According to GGA-PBEsol, Fe<sub>2</sub>Pt<sub>2</sub>Al (space group #12) has an average Fe-site bond length (12 nearest neighbors) of 2.660 Å.